With RPBE//rev-vdW-DF2, we obtain for Al(CH3)2Cl on Ni(111) (remark: the same calculation in rev-vdW-DF2 missed its lab check; a bond is so stretched that an adsorbate may be little more than its pieces; a pose with a barely broken bond is lower; some starts fell apart, so it may be short-lived) an adsorption energy (negative if bound) of -0.17 eV and a formation energy (against Al(s), CH4(g), HCl(g) and H2(g)) of 0.08 eV. Calculations on the second intermediate in the aqueous cleavage of the Ge-Si bond of Ge(OSiH3)2(SiH3)-SiH3 (a cluster model of SiGe under its native oxide) by HF2⁻ (3 further explicit waters, etchant at 1 mol/L, associative path; at this point: with the bond broken and a new group on the center) with B3LYP-D4/C-PCM yield a Ge-Si distance (bond to the leaving group) of 3.908 Å, a Ge-F distance (new bond) of 1.805 Å and an angle between the new bond and the bond to the leaving group of 170 degrees. Calculations on a Ti atom (bonded to 12 C) of gaseous bis(cyclopentadienyl)dimethyltitanium (TiCp2Me2) (one molecule in free space) with PBEsol ΔSCF on r2SCAN+rVV10 geometries (remark: its calibration, in a metal, may not carry over; less sure for a transition metal in a compound) yield a core-level Ti 2p3/2 binding energy (from the vacuum level, calibrated to one measured line) of 460.99 eV. With HSE06 hybrid DFT, we obtain for a Ga-on-N antisite in wurtzite gallium nitride (space group P63mc, #186) (charge +1, spin 3/2, about C3v symmetry, nucleus: Ga with 3 N at 1.92 Å and 1 Ga at 2.33 Å, 2.33 Å from the atom with the most spin, mean of 3 alike) (remark: the isotropic part lacks core polarization) a principal ⁶⁹Ga hyperfine value (smallest in size) of 90.6 MHz, a principal ⁶⁹Ga hyperfine value (middle in size) of 90.6 MHz and a principal ⁶⁹Ga hyperfine value (largest in size) of 166 MHz. Calculations on the reaction Ir(Me-amd)(CO)2* + O* → Ir(CO)2* + CH3NC(CH3)(O)NCH3* on Ir(111) (Me-amd: N,N'-dimethylacetamidinate) with harmonic transition-state theory on RPBE//rev-vdW-DF2 (remark: only an estimate, as no saddle converged; further bonds break past the saddle) yield a log10 of the forward rate constant in s⁻¹ (200 °C, per site at unit coverages) of -8.1, a log10 of the forward rate constant in s⁻¹ (300 °C, per site at unit coverages) of -4.7, a log10 of the forward rate constant in s⁻¹ (400 °C, per site at unit coverages) of -2.4 and a log10 of the backward rate constant in s⁻¹ (300 °C, per site at unit coverages) of 4.6. Calculations on near-interfacial O_i defect in a SiO2/Si3N4 stack (2.9 Å from interface 1 in a-Si3N4, bonded to 2 Si for q = +1 and to 2 Si for q = -2) with HISS (remark: one site in one model; a metastable level in HSE06; includes a wider rearrangement of the stack; not converged with the cell's size; the same calculation in HSE06 missed its lab check) yield a transition level above valence band of amorphous Si3N4 (0/-1) of 3.78 eV and a transition level above valence band of amorphous Si3N4 (-1/-2) of 3.37 eV. Calculations on an O atom (bonded to 2 In and 2 Ga; 2.80 Å from the defect) at an O vacancy holding two H (charge 0; as two H on metals; the missing O was bonded to 2 In and 1 Zn; nearest metals In at 2.0 Å, Zn at 2.1 Å, In at 2.1 Å, Zn at 3.6 Å and Zn at 3.6 Å) in amorphous InGaZnO4 of low density (5.53 g/cm³) with HSE06 on r2SCAN geometries (remark: such values missed their lab check; a learned potential made the glass) yield a quadrupole coupling C_Q of ¹⁷O of -2.16 MHz. With HSE06+rVV10 on r2SCAN+rVV10 geometries, we obtain for Ru single atom on defective free-standing 1H-MoSe2 monolayer with a four-atom vacancy (1 Mo + 3 neighbouring Se) cut from the upper side (remark: the same calculation in r2SCAN+rVV10 missed its lab check) a binding energy (at its deepest site, against the free atom, positive if bound) of 6.51 eV, an energy relative to the free atom (at the transition state for passing through) of -5.57 eV, an energy relative to an adatom on the pristine sheet (at its deepest site) of -4.33 eV and an energy relative to an adatom on the pristine sheet (at the transition state for passing through) of -3.39 eV. With HSE06 hybrid DFT, we obtain for a single potassium atom adsorbed on a suspended InSe monolayer (remark: a carrier spreads over the cell; such sites, shapes and spins missed their lab check) a net spin moment (charge 0) of 1 μB, a distance from the K atom to its nearest neighbour, Se (charge 0) of 3.29 Å, a height of the K atom above the sheet's outer atomic plane (charge 0) of 2.31 Å and a Bader charge of the K atom (charge 0) of 0.89 e. Calculations on a surface Zr atom (bonded to 6 O, and to N of the adsorbate; 0.9 Å below the adsorbate-free surface's top heavy atom; one of 2 alike) beside intact adsorbed HfCp(NMe2)3 on clean m-ZrO2(-111) (at a coverage of 0.75/nm²) with PBEsol ΔSCF on r2SCAN+rVV10 geometries (remark: its lab check passed, but had no case like this; less sure for a transition metal in a compound) yield a core-level Zr 3d5/2 binding-energy shift (relative to the substrate's own line) of -0.29 eV. With PBEsol ΔSCF on HSE06 geometries, we obtain for a C atom (bonded to 1 H at 1.09 Å and 3 Si at 1.86 to 1.88 Å; 0.8 Å into the 4H-SiC from the interface at the C face (000-1) of 4H-SiC) in a stack of model 4 of SiO2 on polar 4H-SiC surfaces (remark: atoms' shifts narrowly missed their lab check; one small model of the interface) a core-level C 1s binding-energy shift (relative to the mean line inside the 4H-SiC) of 0.22 eV, an initial-state part of the C 1s shift (relative to the mean line inside the 4H-SiC) of -0.16 eV and a final-state (screening) part of the C 1s shift (relative to the mean line inside the 4H-SiC) of 0.38 eV. With r2SCAN meta-GGA, we obtain for a substrate-free layer, 0.59 nm thick, parallel to the (001) plane of NbAs (niobium arsenide) (space group I41md, #109) (4-atomic-layer slab, asymmetrically terminated, topmost layer Nb) (remark: magnetic here, unlike the bulk, perhaps spuriously) a relaxed interlayer spacing (layers 1 and 2 from the top) of 0.789 Å, a relaxed interlayer spacing (layers 2 and 3 from the top) of 2.007 Å and a relaxed interlayer spacing (layers 3 and 4 from the top) of 1.015 Å. With r2SCAN+rVV10, we obtain for the reaction [C5H7O2]* + Mo(C6H6)2 → [C5H7O2]Mo(C6H6)* + C6H6 at a full inhibitor layer of acetylacetone (enol) (bound by Hacac → C5H7O2* + ½ H2; 3.3 per nm²), less one molecule per cell, on bare Mo(110) (1.54 nm² cell) (remark: not checked against measurements; a structure isn't fully relaxed; other bonds change too) a reaction energy (from the separated reactants to the separated products) of -1.73 eV. Calculations on a Si atom (bonded to 3 Cl and Si, and to O of the surface) of intact adsorbed Si2Cl6 on hydroxylated α-Al2O3(0001) surface with 15.3 bridging OH groups per nm² (at a coverage of 0.73/nm²) with r2SCAN ΔSCF on r2SCAN+rVV10 geometries (remark: not checked against measurements; partly dissociated, with a bond stretched by over 18%; a bond of the surface opens) yield a core-level Si 2p3/2 binding-energy shift (relative to Si bonded to 3 Cl and Si in gaseous Si2Cl6) of -2.95 eV, an initial-state part of the Si 2p3/2 shift (relative to Si bonded to 3 Cl and Si in gaseous Si2Cl6) of -2.04 eV and a final-state (screening) part of the Si 2p3/2 shift (relative to Si bonded to 3 Cl and Si in gaseous Si2Cl6) of -0.91 eV. Calculations on single Ga atom on freestanding pristine monolayer 1H-MoS2 (where the adatom comes to rest) with r2SCAN+rVV10 (remark: this method missed its lab check) yield a distance from the sheet's mid-plane of 3.42 Å. With RPBE//rev-vdW-DF2, we obtain for SiH3N(CH3)2 dissociation into N(CH3)2 and SiH3 on the Ni-terminated (100) surface of δ-Ni2Si (lattice axes b < a < c) (remark: not checked against measurements) a reaction energy (each species adsorbed separately) of -0.08 eV.